Calculated properties

Formula & Symmetry & Case & Theory & Remark & Result & expt. \\
\hline
Zr₄CoP & P4/mcc, tetragonal & Co-site Al (Al_{Co}), site fraction 1/4 & r2SCAN & - & lattice constant a 6.455 Å; lattice constant c 5.405 Å; mean distance from the doped site to its 10 nearest neighbours 2.796 Å; change in volume per atom 1.239 % & - \\
Cu₂GeSTe₂ & Imm2, orthorhombic & (100) surface, d_slab = 4.2 Å & r2SCAN & - & mean distance to the nearest neighbour 2.308 Å; distance between the film's outermost nuclei 2.988 Å; shortest distance between two atoms 2.165 Å & - \\
HfSSe & C2/c, monoclinic & two-dimensional structure, 2L & r2SCAN+D3(BJ) & - & cleavage energy 0.35 J/m2 & - \\
LaGaN₂ & P3₁21, trigonal & - & LAK & doubtful: it includes the strain energy of another functional's geometry & energy of formation -1.10 eV/atom & - \\
ZrNb₂VN₄ & Imm2, orthorhombic & - & PBEsol & - & energy of formation -1.40 eV/atom & - \\
BaCu₂Al & - & (101̄0) slab, approximately 7 Å thick, indexed in the ordered unit cell, with Ag on the outermost Cu sites & HSE12s & doubtful & density of states within about 0.2 eV of the Fermi level 0.478 states/eV per atom & - \\
Y4FeZn3 & P4/mmm & neutral Zn-on-Fe antisite, 32-atom cell, from the pure elements & HSE06 & doubtful: it includes the strain energy of another functional's geometry & defect formation energy -1.09 eV & - \\
In₂PAs & P3m1, trigonal & neutral vacancy on the P sublattice (V_{P}), 36-site supercell & BLYP & doubtful & net spin moment of the cell 0.206 μB; largest spin moment on one atom 0.015 μB & - \\
HfZrIr2W2 & Imm2 & - & HSE06 & - & energy of formation -0.53 eV/atom & - \\
RuCo₅Ni & R3m, rhombohedral & (112̄0) surface, d_slab = 6.3 Å & r2SCAN & - & surface energy 2.48 J/m2 & - \\
Ag₂Nb₂Se₅S & Amm2, orthorhombic & - & PET-OMAD-S (machine-learned potential) & - & energy of formation -0.59 eV/atom & - \\
zirconium trisulfide & P2₁/m, monoclinic & S-site Fe (Fe_{S}) (site 1 of 3), x_Fe = 2.78% & PBEsol+DMFT & - & largest lasting moment of a d shell in the paramagnet 2.312 μB; largest instantaneous moment of a d shell 2.581 μB & - \\
Pt₂CuZn & I4/mmm, tetragonal & neutral Zn-on-Pt antisite defect (Zn_{Pt}), 32-site supercell, all Δμ = 0 relative to the elemental phases & PET-OMAD-S (machine-learned potential) & - & defect formation energy -0.20 eV & - \\
ScNbGe & I4/mmm, tetragonal & (001) surface, d_slab = 22.2 Å & r2SCAN+SOC & - & work function 2.88 eV & - \\
Ru2Ir & P-3m1 & - & r2SCAN & - & density of states within about 0.2 eV of the Fermi level 0.823 states/eV per atom & - \\
CaMgCu & P6̄2m, hexagonal & (101̄0) surface, d_slab = 13.0 Å & HSE06 & - & calculated band gap 0.00 eV & - \\
Ge₂SSe & Pmc2₁, orthorhombic & two-dimensional structure, 3L & HSE06@PBE & doubtful & electron affinity 3.50 eV & - \\
BaAl₄O₇ & Pmn2₁, orthorhombic & - & PBEsol & - & extinction coefficient at 193 nm 0.364; long-wavelength refractive index (mean over directions) 1.728 & - \\
LiGaO2 & I-42d & (110) surface, 4.7 Å film & HISS & - & ionization energy 7.56 eV & - \\
wurtzite GaN & P63mc & - & r2SCAN & - & bulk modulus 195 GPa & bulk modulus 210 GPa (hexagonal, Voigt average of measured single-crystal stiffnesses) \\
AgF & P63/mmc & (10-10) surface, 10.6 Å film & HSE06 & - & ionization energy 6.17 eV & - \\
CaTl₂Br₄ & C2/m, monoclinic & (100) surface, d_slab = 6.1 Å & HISS & - & calculated band gap 4.59 eV & - \\
RaGa₂Br₆ & R3, rhombohedral & two-dimensional structure, 1 monolayer & HSE06+D3(BJ) & - & electron affinity 2.91 eV & - \\
SrPbTi₆O₁₄ & Pm, monoclinic & - & r2SCAN0 & - & calculated band gap 4.06 eV & - \\
Ge8S3Te5 & Pm & neutral Ge-on-Te antisite (site 1 of 5), 32-atom cell, from the pure elements & PBEsol & - & defect formation energy 1.24 eV & - \\
Mg₂ZnHgSSe₃ & Pm, monoclinic & - & PBE0-1/3 & doubtful: it includes the strain energy of another functional's geometry & energy of mixing from Mg3HgSSe3 and Zn3HgSSe3 in the Pm structure -8.330 meV/atom & - \\
Nb₅Si₄ & P6₃/mcm, hexagonal & Si-site Ge (Ge_{Si}) (8-fold site), site fraction 1/16 & PBEsol & - & density of states within about 0.4 eV of the Fermi level 0.544 states/eV per atom & - \\
kesterite-type Cu₂ZnGeTe₄ & - & - & PBE0 & - & calculated gap between filled and empty levels 1.321 eV & - \\
CuAsO₄ & C2/c, monoclinic & neutral Cu-on-As antisite defect (Cu_{As}), 36-site supercell, all Δμ = 0 relative to the elemental phases & SCAN+rVV10 & doubtful: it includes the strain energy of another functional's geometry & defect formation energy 6.21 eV & - \\
Nb₂SSe₃ & P6̄m2, hexagonal & neutral vacancy on the Se sublattice (V_{Se}) (site 3 of 3), 36-site supercell & r2SCAN+D3(BJ) & - & mean outward shift of the defect site's first shell of neighbours 0.254 Å; largest shift of a host atom 0.597 Å & - \\
Sc3Pd12Sn & P4/mmm & neutral Pd vacancy (site 3 of 5), 32-atom cell, from the pure elements & r2SCAN & - & defect formation energy 1.91 eV & - \\
Nb2C & - & (010) film, about 8 Å thick, with Zr for the outermost Nb & HSE06 & - & calculated band gap 0.00 eV & - \\